First-principles data

reaction MoH2Cp2(g) + 10 H2O(g) → Mo(s) + 10 CO(g) + 16 H2(g) / optB88-vdW//rev-vdW-DF2 (remark: this method missed its lab check, putting depositions too far uphill) / ΔE_rxn (electronic): 14.54 eV / reaction free energy ΔG(T = 200 °C, pi = 1 bar for each gas): 1.79 eV / reaction free energy ΔG(T = 300 °C, pi = 1 bar for each gas): -0.19 eV / reaction free energy ΔG(T = 400 °C, pi = 1 bar for each gas): -2.20 eV
reaction Ir(acac)3(g) + 9/8 AlH3(N(CH3)3)(g) → Ir(s) + 9/8 AlH2(acac)(g) + 15/4 CH3CHO(g) + 33/16 C2H4(g) + 9/8 HCN(g), acac: acetylacetonate / optB88-vdW//rev-vdW-DF2 (remark: this method missed its lab check, putting depositions too far uphill) / ΔE_rxn (electronic): 2.60 eV / reaction free energy ΔG(T = 200 °C, pi = 1 bar for each gas): -2.95 eV / reaction free energy ΔG(T = 300 °C, pi = 1 bar for each gas): -3.99 eV / reaction free energy ΔG(T = 400 °C, pi = 1 bar for each gas): -5.02 eV
reaction Rh(acac)3(g) + 3/2 CH3OH(g) → Rh(s) + 3 Hacac(g) + 3/2 HCHO(g), Hacac: acetylacetone (enol), acac: acetylacetonate / RPBE//rev-vdW-DF2 (remark: this method missed its lab check, putting depositions too far uphill) / ΔE_rxn (electronic): 0.31 eV / reaction free energy ΔG(T = 200 °C, pi = 1 bar for each gas): -1.69 eV / reaction free energy ΔG(T = 300 °C, pi = 1 bar for each gas): -2.05 eV / reaction free energy ΔG(T = 400 °C, pi = 1 bar for each gas): -2.40 eV
reaction RuCl2(CO)3(g) + O3(g) → Ru(s) + 3 CO2(g) + Cl2(g) / optB88-vdW//rev-vdW-DF2 (remark: this method missed its lab check, putting depositions too far uphill) / ΔE_rxn (electronic): -6.84 eV / reaction free energy ΔG(T = 200 °C, pi = 1 bar for each gas): -7.76 eV / reaction free energy ΔG(T = 300 °C, pi = 1 bar for each gas): -7.96 eV / reaction free energy ΔG(T = 400 °C, pi = 1 bar for each gas): -8.15 eV